{"formula": "Fe2Co5", "sg": "C2/m", "xc": "r2SCAN", "average Bader charge of Fe [e]": 0.26, "average Bader charge of Co [e]": -0.10}
{"formula": "Ni2IrSb", "sg": "P4/mmm", "xc": "r2SCAN", "average Bader charge of Ni [e]": 0.07, "average Bader charge of Ir [e]": -0.77, "average Bader charge of Sb [e]": 0.64}
{"formula": "MgGa6Al2 intermetallic", "sg": "#15", "xc": "r2SCAN", "average Bader charge of Mg [e]": 1.54, "average Bader charge of Ga [e]": -0.58, "average Bader charge of Al [e]": 0.97}
{"formula": "HfZrFe4 intermetallic", "sg": "#216", "xc": "r2SCAN", "average Bader charge of Hf [e]": 1.27, "average Bader charge of Zr [e]": 1.35, "average Bader charge of Fe [e]": -0.66}
{"formula": "barium silver hafnium sulfide (BaAg2HfS4)", "sg": "#23", "xc": "r2SCAN+rVV10", "average Bader charge of Ag [e]": 0.36, "average Bader charge of Ba [e]": 1.54, "average Bader charge of Hf [e]": 2.13, "average Bader charge of S [e]": -1.10}
{"formula": "LiMg(SO4)F", "sg": "P-1", "xc": "r2SCAN", "average Bader charge of Li [e]": 0.92, "average Bader charge of Mg [e]": 1.79, "average Bader charge of S [e]": 4.12, "average Bader charge of O [e]": -1.48, "average Bader charge of F [e]": -0.90}
{"formula": "V3Mn2Fe", "sg": "P4/mmm", "xc": "r2SCAN", "average Bader charge of V [e]": 0.65, "average Bader charge of Mn [e]": -0.57, "average Bader charge of Fe [e]": -0.80}
{"formula": "barium calcium palladium germanide (Ba2CaPd4Ge3)", "sg": "#115", "xc": "r2SCAN", "average Bader charge of Ba [e]": 1.24, "average Bader charge of Ca [e]": 1.30, "average Bader charge of Pd [e]": -0.74, "average Bader charge of Ge [e]": -0.28}
{"formula": "Ba2Au7Zn12", "sg": "P-6", "xc": "r2SCAN", "average Bader charge of Ba [e]": 1.28, "average Bader charge of Au [e]": -0.97, "average Bader charge of Zn [e]": 0.35}
{"formula": "lanthanum yttrium arsenide (LaYAs2)", "sg": "#123", "xc": "r2SCAN+rVV10", "average Bader charge of La [e]": 1.65, "average Bader charge of Y [e]": 1.84, "average Bader charge of As [e]": -1.75}
{"formula": "Mg4Ag5Sn intermetallic", "sg": "#123", "xc": "r2SCAN", "average Bader charge of Mg [e]": 1.56, "average Bader charge of Ag [e]": -1.25, "average Bader charge of Sn [e]": 0.04}
{"formula": "AgSbH2Cl8", "sg": "#12", "xc": "r2SCAN+rVV10", "average Bader charge of Ag [e]": 0.64, "average Bader charge of Sb [e]": 2.34, "average Bader charge of H [e]": 0.36, "average Bader charge of Cl [e]": -0.46}
{"formula": "Cu5CrCl12", "sg": "C2/m", "xc": "r2SCAN+U+rVV10", "average Bader charge of Cu [e]": 0.95, "average Bader charge of Cr [e]": 1.66, "average Bader charge of Cl [e]": -0.53}
{"formula": "CoNi4Cu", "sg": "P4/mmm", "xc": "r2SCAN", "average Bader charge of Co [e]": 0.15, "average Bader charge of Ni [e]": -0.04, "average Bader charge of Cu [e]": 0.03}
{"formula": "lead manganese neptunium oxide (PbMnNpO5)", "sg": "#2", "xc": "r2SCAN+U", "average Bader charge of Pb [e]": 1.42, "average Bader charge of Mn [e]": 1.55, "average Bader charge of Np [e]": 2.83, "average Bader charge of O [e]": -1.16}
{"formula": "lithium silver copper fluoride (Li3Ag3CuF8)", "sg": "#12", "xc": "r2SCAN+U", "average Bader charge of Li [e]": 0.92, "average Bader charge of Ag [e]": 0.73, "average Bader charge of Cu [e]": 1.41, "average Bader charge of F [e]": -0.79}